DFT results

r²SCAN predicts that a neutral Sn-on-Se antisite (7-fold site) in Cs₂SrSn₂Se₄ (C2/m) (27-site supercell) has a cell spin magnetic moment of 2 μB and a maximum atom-resolved spin moment of 0.647 μB.